First-principles data

* silicon carbide in Cm: r2SCAN meta-GGA (remark: doubtful) density of states within about 0.4 eV of the Fermi level 0.117 states/eV per atom
* Si₂CGe in P3m1: WC density of states within about 0.4 eV of the Fermi level 0.151 states/eV per atom